Relaxed structures from a DFT study of a free-standing (100) film of 6 cation layers cut from antipolar orthorhombic (Pbca) Hf0.5Zr0.5O2; indexed on a 10.0 × 5.2 × 5.1 Å cell, Hf and Zr in alternate planes, with 4 H2O taken up on each face per 27 Å² cell

They can include metastable forms, forms that only their symmetry keeps from distorting, and reference structures, such as a clean host or a free molecule. Many lattices were held, and may come from another functional. Learned potentials proposed many of the starting structures, and made any amorphous part.

A film (16 H, 6 Hf, 32 O and 6 Zr atoms), relaxed in r2SCAN+rVV10:
60
Lattice="5.0634 0 0 0 5.2385 0 0 0 34.2" pbc="T T F"
H 4.156 0.47 7.012
H 2.37 3.868 7.002
H 4.949 4.37 7.018
O 4.071 4.769 7.207
O 1.492 3.865 7.415
H 1.538 4.692 7.976
H 2.4 1.099 8.937
H 4.919 1.639 8.877
O 1.545 0.649 9.096
O 4.034 2.005 9.062
H 1.714 3.192 9.082
H 4.248 4.731 9.066
O 4.399 4.625 10.029
O 1.831 3.27 10.053
Zr 3.789 2.787 10.893
Hf 1.243 5.088 10.944
O 2.543 1.242 11.838
O 0.026 1.392 11.84
O 0.008 3.902 12.289
O 2.525 3.978 12.3
Zr 3.823 0.179 13.232
Hf 1.297 2.457 13.218
O 0.668 0.688 14.181
O 3.183 1.998 14.155
O 0.661 3.308 14.96
O 3.182 4.618 14.995
Zr 3.819 2.803 15.918
Hf 1.289 5.067 15.926
O 5.061 1.257 16.852
O 2.511 1.376 16.85
O 2.535 3.876 17.306
O 0.022 3.995 17.309
Zr 3.777 0.183 18.241
Hf 1.244 2.447 18.233
O 1.872 0.688 19.197
O 4.415 1.998 19.167
O 1.868 3.308 19.976
O 4.413 4.616 20.005
Zr 3.773 2.797 20.929
Hf 1.237 5.075 20.939
O 2.523 1.282 21.869
O 0.009 1.356 21.866
O 5.055 3.865 22.321
O 2.507 4.012 22.318
Hf 1.284 2.471 23.233
Zr 3.807 0.169 23.25
O 3.184 1.994 24.137
O 0.663 0.692 24.155
O 1.01 3.321 25.043
H 0.82 0.643 25.124
H 3.344 2.059 25.105
O 3.527 4.594 25.079
H 0.155 3.747 25.244
H 2.662 4.171 25.261
H 3.618 0.541 26.323
H 1.094 2.171 26.303
O 1.065 1.332 26.822
O 3.597 1.395 26.814
H 1.969 1.286 27.198
H 4.503 1.448 27.186
